Calculated properties

According to PET-OMAD-S+D3(BJ) (machine-learned potential), carbon disulfide in P4_2/mnm (at a pressure of 6 GPa) has a mean atomic volume of 17.3 Å³/atom. At the r2SCAN level, Sn3Ti3Sc2Zr in Amm2 shows an incompressibility of 98 GPa. At the r2SCAN+D3(BJ) level, C18H14N2S4 in P2_1/c shows a harmonic average of the effective mass of holes over crystal directions of 4.553 m0. According to r2SCAN, Mo3Zr in Fm-3m (constrained to the TiMo3 lattice) has a C44 of 68.81 GPa, a ν_VRH of 0.356, an aggregate compressional wave velocity V_P of 6.347 km s⁻¹, a speed of sound (shear waves, polycrystal) of 2.998 km s⁻¹ and a Θ_D (elastic) of 402.0 K. According to HSE06, Y2TaNbSi2 in P-4m2 has a mean atomic volume of 20.6 Å³/atom. According to r2SCAN+SOC, InTaNbC in P-3m1 has a formation energy per atom of -0.52 eV/atom. At the r2SCAN level, SnHgAg2Te4 in Amm2 shows a mean atomic volume of 34.1 Å³/atom. According to PBEsol, ordered Al0.5Ga0.5In3N3Sb in Cm has a N(E) within ~0.4 eV of E_F of 0.204 states/eV per atom. At the LDA level, ordered Ta2Se0.25S0.75 in I4mm (at a pressure of 12 GPa) shows a mean atomic volume of 15.3 Å³/atom. As measured, ZnTe (F-43m) has an electron mass of 0.12 m_e (average weighted mass). At the PBEsol level, zinc telluride shows a conduction-band effective mass of 0.08 m0. According to PBEsol+D3(BJ), B2PSb in I-42d has a formation energy per atom of -0.01 eV/atom. According to r2SCAN, YTaN2 in P63/mmc has a mean atomic volume of 12.1 Å³/atom.